Simulation summary

| compound | case | functional | remark | work function [eV] |
|---|---|---|---|---|
| CuTe | sheet | r2SCAN+rVV10 | - | 4.51 |
| NbSnS4 | two-dimensional crystal | BLYP | - | 5.50 |
| MoReS4 | two-dimensional crystal | r2SCAN+SOC | - | 4.58 |
| FeBi2Se4 | sheet, +6% biaxial strain in its plane | WC | - | 5.13 |
| Ge2Bi2Te | two-dimensional crystal | PW91 | - | 4.11 |
| GeSb2S4 | two-dimensional crystal | DFT-PBEsol | doubtful | 5.00 |
| ZrSnTe4 | two-dimensional crystal | revPBE | - | 5.23 |
| TiSeTe | two-dimensional crystal | DFT-PBEsol | - | 5.23 |
| HfTiSeSTe2 | sheet | DFT-PBEsol | - | 5.02 |
| NbWS4 | two-dimensional crystal, in-plane εxx = εyy = +2.4% | RPBE | - | 5.87 |
| Fe2SbPSe6 | two-dimensional crystal, in-plane εxx = εyy = +1.5% | DFT-PBEsol | doubtful | 4.55 |
| CdSiS3 | two-dimensional crystal | DFT-PBE | doubtful | 5.01 |
| vanadium(IV) sulfide | two-dimensional crystal | revPBE | - | 5.44 |
| molybdenum(IV) selenide | two-dimensional crystal | DFT-PBEsol | - | 4.60 |
| GeSc2SeTe3 | two-dimensional crystal | RPBE | doubtful | 3.95 |
| HfSnS2Se2 | sheet, +1.5% uniaxial strain along a shortest lattice vector, other dimensions held | DFT-PBE | doubtful | 6.00 |